| Formula | Symmetry | Case | Functional | Remark | Result | experimental value |
|---|---|---|---|---|---|---|
| cubic perovskite cesium calcium hydride | - | - | HSEsol | - | bulk modulus B_0 26 GPa | - |
| HgGa2Po4 | I-4 | - | HSE06 | - | calculated max. energy gap near E_F 0.441 eV; calculated energy gap between occupied and unoccupied states 0.441 eV | - |
| triclinic V₈GaC₄ | P1̄, No. 2 | neutral missing vanadium atom (Va_V) (site 4 of 4), calculated in a cell of 26 atoms | r2SCAN | - | electronic density of states near the Fermi level (within about 0.4 eV) 0.664 states/eV per atom | - |
| Zr8Ga2BC | P422 | - | LDA | - | cell volume per atom 17.0 Å³/atom | - |
| tetragonal RhPd₃ | I4/mmm, No. 139 | - | PBEsol+DMFT | - | calculated energy band gap 0.00 eV | - |
| cubic Co₄InS₈ | F4̄3m, No. 216 | - | PBEsol+DMFT | - | largest paramagnetic-state d-shell local moment at long times 0.128 Bohr magnetons; largest unscreened (instantaneous) d-shell local moment 1.306 Bohr magnetons; quasiparticle mass enhancement 1.143 | - |
| Zr3GeO8 | I-42m | Ag substituting for Ge, 1 in 4 | DD-PBE0 | doubtful | calculated max. energy gap near E_F 2.589 eV | - |
| tetragonal CdHg₄Se₄Te | I4̄m2, No. 119 | (100) facet, film 8.8 angstroms in thickness | r2SCAN | - | ionization energy 5.41 eV | - |
| LaY3O6 | R3 | neutral La vacancy, 70-atom cell, from the pure elements | r2SCAN | - | energy of formation 12.94 eV | - |
| FePd9Ag2 | P4/mmm | neutral Ag-on-Pd antisite (site 1 of 4), 24-atom cell, from the pure elements | r2SCAN | doubtful: it includes the strain energy of another functional's geometry | energy of formation 0.47 eV | - |
| zinc-blende indium phosphide | F4̄3m, No. 216 | (110) facet, film 10.4 angstroms in thickness | r2SCAN | - | surface energy γ 0.73 J/m^2 | surface energy = 0.86 J/m² (single crystal, (110) face, indentation bend fracture) |
| Ba3Cu2O5 | - | (010) film, about 8 Å thick (on the ordered crystal's own axes), with Ca for the outermost Ba | PBEsol | - | maximum spin magnetic moment on a single atom 0.262 Bohr magnetons | - |
| triclinic Sr₂CaPt₆PdB₂ | P1̄, No. 2 | neutral missing Pt atom (VPt), 36-atom supercell, elemental reference states | r2SCAN+SOC | doubtful: it includes the strain energy of another functional's geometry | energy of formation 2.29 eV | - |
| orthorhombic YB₂C | Pbam, No. 55 | - | HSE06 | - | electronic density of states near the Fermi level (within about 0.4 eV) 0.165 states/eV per atom | - |
| hexagonal UOs₃B₂ | P6/mmm, No. 191 | neutral missing Os atom (VOs), calculated in a cell of 36 atoms | PBEsol | - | mean outward displacement of first-shell atoms from the defect site -0.163 Å; largest host-atom relaxation distance 0.215 Å | - |
| Co4Al13 | Pnnm | - | LDA | doubtful: it includes the strain energy of another functional's geometry | ΔE_f -0.43 eV/atom | - |
| tetragonal Ca₄RhPd₃ | P4/mmm, No. 123 | neutral Rh antisite on the Pd site (RhPd) (site 1 of 3), calculated in a cell of 32 atoms | SG4 | - | electronic density of states near the Fermi level (within about 0.4 eV) 0.406 states/eV per atom | - |
| tetragonal MgAuSb | I4̄m2, No. 119 | Te-for-Sb substitution (TeSb), doped at 1 in 8, biaxially strained by -2% in the (001) plane | TASK | - | electronic density of states near the Fermi level (within about 0.4 eV) 0.150 states/eV per atom | - |
| monoclinic PtPd₈As₂ | C2/m, No. 12 | (110) facet, film 7.7 angstroms in thickness | HSE06 | doubtful: it includes the strain energy of another functional's geometry | surface energy γ 1.28 J/m^2 | - |
| cubic CrCo₃ | Pm3̄m, No. 221 | (111) facet, film 6.0 angstroms in thickness | PBEsol | doubtful | work function 5.18 eV | - |
| tetragonal CaB₂C₂ | I4/mcm, No. 140 | (100) facet, film 8.0 angstroms in thickness | GAM | - | calculated energy band gap 1.73 eV | - |
| cubic calcium hexafluorotitanate (CaTiF₆) | Fm3̄m, No. 225 | Cl-for-F substitution (ClF), sublattice concentration 1/24 | r2SCAN | - | mean dopant–nearest-neighbour distance 2.344 Å; change in cell volume per atom -6.457 % | - |
| trigonal AcHgO₆I | P312, No. 149 | neutral native I interstitial (Iᵢ), calculated in a cell of 27 atoms | BLYP | - | total magnetic moment per cell 1 Bohr magnetons; maximum spin magnetic moment on a single atom 0.377 Bohr magnetons | - |
| BeAl2SiN4 | I-42m | Hg substituting for Al, 1 in 16 | r2SCAN | - | ΔE_sub 8.15 eV | - |